Computed values

LAK on r2SCAN geometries gives an In atom (neighbours O at 2.11, 2.11, 2.12, 2.14 and 2.22 Å; nearest metal In at 3.25 Å; 2.69 Å from the defect) at interstitial H (charge 0; as H on metal; nearest metals Zn at 1.7 Å, In at 2.5 Å, In at 2.7 Å, Zn at 2.9 Å and In at 3.1 Å) in amorphous In-Ga-Zn-O (In:Ga:Zn = 4:1:1) (remark: a learned potential made the glass; the structure isn't a minimum in HSE06; the isotropic part lacks core polarization; this form is never the stable one in HSE06) an isotropic ¹¹⁵In hyperfine coupling of -75.6 MHz, a principal ¹¹⁵In hyperfine value (smallest in size) of -73.2 MHz, a principal ¹¹⁵In hyperfine value (middle in size) of -74.9 MHz and a principal ¹¹⁵In hyperfine value (largest in size) of -78.7 MHz.

DFT (r2SCAN) predicts that an O atom (bonded to 1 In and 2 Ga; 2.80 Å from the defect) at an O vacancy (charge +2; the missing O was bonded to 1 In, 1 Ga and 1 Zn; nearest metals Zn at 2.4 Å, In at 2.9 Å, Ga at 3.2 Å, Ga at 3.3 Å and Ga at 3.4 Å) in amorphous In-Ga-Zn-O (In:Ga:Zn = 1:3:2) (remark: such values missed their lab check; a learned potential made the glass) has a quadrupole coupling C_Q of ¹⁷O of 5.61 MHz and a field-gradient asymmetry η of 0.34.

transition-state theory on optB88-vdW//r2SCAN+rVV10 predicts that the reaction [C2H3O2]* + Hf(NEtMe)4 → NEtMe* + [C2H3O2]Hf(NEtMe)3* (Hf(NEtMe)4 = tetrakis(ethylmethylamido)hafnium) at a full inhibitor layer of acetic acid (bound by AcOH → C2H3O2* + ½ H2; 7.4 per nm²), less one molecule per cell, on bare W(110) surface (1.48 nm² periodic slab, gas held at 10 Pa) (remark: not checked against measurements; from a constrained structure, not a true saddle; the final products' energy is unknown; with estimated vibrations) has a log10 of the net rate per site in s⁻¹, ignoring competing reactions (150 °C) of -50.4, a log10 of the net rate per site in s⁻¹, ignoring competing reactions (250 °C) of -42.1 and a log10 of the net rate per site in s⁻¹, ignoring competing reactions (350 °C) of -36.5.

r2SCAN with HSE06 band edges gives W_{Ga} in CuAu-I Ga₀.₅Al₀.₅As (atomically ordered alloy) a highest stable charge of 1 e and a lowest stable charge of -1 e.

RPBE//rev-vdW-DF2 predicts that the reaction Ni(acac)2* + H* → Ni(acac)* + Hacac* on Ni/Si-terminated NiSi(111) (Hacac: acetylacetone (enol), acac: acetylacetonate) (remark: this method puts whole depositions too far uphill; an adsorbed state has a lower form, perhaps behind a barrier) has a reaction energy (each species adsorbed separately) of -1.19 eV.

DFT (r2SCAN) gives an O atom (bonded to 2 Ga and 1 Zn; 3.90 Å from the defect) at an O vacancy holding one H (charge +1; as H on metal; the missing O was bonded to 3 Ga; nearest metals Ga at 1.8 Å, Ga at 2.2 Å, Ga at 2.4 Å, Ga at 3.3 Å and Ga at 3.5 Å) in amorphous gallium zinc oxide with an atomic Ga:Zn ratio of 5:1 (remark: such values missed their lab check; a learned potential made the glass; the sign means little, as η is near 1) a quadrupole coupling C_Q of ¹⁷O of -5.03 MHz and a field-gradient asymmetry η of 0.90.

rev-vdW-DF2 on r2SCAN+rVV10 geometries gives the reaction Si-Si + HF → Si-F + H-Si of one molecule with one Si-Si bond in SiOₓ glass (x = 1.5, simulated as Si₄₄O₆₆) (at one representative 2.32 Å bond, attacked Si coordinated to 3 O and 1 Si, leaving Si coordinated to 2 O and 2 Si at 97°, 109° and 130° to that bond) (remark: the same calculation in r2SCAN+rVV10 missed its lab check on reaction energies; the glass is a bond-switching model) a reaction energy (from the free gas and the empty glass, negative if favourable) of -0.42 eV.

r2SCAN with spin–orbit coupling predicts that NaBi in P4/mmm, tetragonal (r2SCAN-optimized geometry) (remark: without dispersion, so weakly bound layers or chains may lie too far apart; the lattice has imaginary phonons at 295 K in one or more functionals) has a ballistic conductance per area (across the (001) plane) of 0.162 ×10¹⁵ S/m², a ballistic conductance per area (across the (100) plane) of 0.476 ×10¹⁵ S/m², a ballistic conductance per area (across the (110) plane) of 0.548 ×10¹⁵ S/m², a ballistic conductance per area (across the (101) plane) of 0.408 ×10¹⁵ S/m² and a ballistic conductance per area (across the (111) plane) of 0.509 ×10¹⁵ S/m².

r2SCAN + T-matrix and Boltzmann transport predicts that As on P's site in zinc-blende AlP in F-43m (neutral) (remark: this method missed its lab check) has a threshold defect concentration (lowering the lattice thermal conductivity at 300 K by 10%) of 1.1e+19 cm⁻³ and a threshold defect concentration (lowering the lattice thermal conductivity at 300 K by 50%) of 1.7e+20 cm⁻³.

LAK on r2SCAN geometries predicts that an In atom (bonded to 5 O; to 6 O without the defect; 3.33 Å from the defect) at interstitial H (charge -1; as a hydroxyl; nearest metals Zn at 2.5 Å, Ga at 2.5 Å, In at 2.7 Å, In at 2.8 Å and Ga at 3.0 Å) in amorphous In-Ga-Zn-O (In:Ga:Zn = 3:2:1) (remark: such values missed their lab check, which had only other elements; a learned potential made the glass; metals trap two of the electrons, and in HSE06 such forms are almost never as stable as charge +1) has a quadrupole coupling C_Q of ¹¹⁵In of 331 MHz.

hybrid DFT (HSE06) predicts that Ni_{Hf} in monoclinic hafnium(IV) oxide (global-minimum configuration found for each charge state) (remark: the spin is unsure; the supercell may bias an open shell's anisotropy; not checked against measurements) has a slope of the formation energy with tensile biaxial strain in the (001) plane (charge -1, Fermi level at the valence band top) of 65 meV/% and a slope of the formation energy with tensile strain under uniaxial stress along [100] (charge -1, Fermi level at the valence band top) of -21 meV/%.

r2SCAN+rVV10 predicts that a threefold-coordinated Ge with two Si and one Ge neighbours and an unpaired dangling bond, near SiO₂ on relaxed Si₀.₂₅Ge₀.₇₅(001) (1.4 Å into the Si0.25Ge0.75 from interface 1, total charge 0, reaction: Ge• + H2 → Ge-H + H) (remark: one path at one site in one model; the released atom ends up bonded, not free; the same calculation in HSE06 missed its lab check) has a forward barrier of 1.34 eV, a reverse barrier of 1.11 eV and a reaction energy (final less initial state) of 0.23 eV.

DFT (LDA) predicts that (Be, Sb) co-doped rutile TiO₂ with 1 Be and 2 Sb on Ti sites in 8 formula units (lowest-energy configuration found, relaxed to zero stress, space group P1, parent rutile axes with a ≤ b) (remark: the same calculation in PBEsol on the r2SCAN+rVV10 structure missed its lab check; the rutile cell is partly reconstructed) has an optical permittivity along a of 5.50, an optical permittivity along b of 5.59 and an optical permittivity along c of 6.14.

r2SCAN-D4//ωB97X-D3(BJ) predicts that the gas-phase dissociative ionization e⁻ + InMe2(NiPr2) → InMe2⁺ + NiPr2 + 2 e⁻ (remark: not checked against measurements) has a thermochemical threshold energy at 0 K of 8.27 eV.

CCSD(T)//ωB97X-D3(BJ) predicts that the gas-phase dissociation SiH2(NEt2) → SiH(NEt2) + H (remark: not checked against measurements) has a bond dissociation energy at 0 K of 2.09 eV.

scalar-relativistic MP2 gives an isolated Co⁰–Bi⁰ atom pair (collision: head-on, energy: CM frame, electronic state: lowest found) (remark: not checked against measurements; lacks spin-orbit coupling, which matters here) a distance of closest approach (at 300 eV) of 0.905 Å.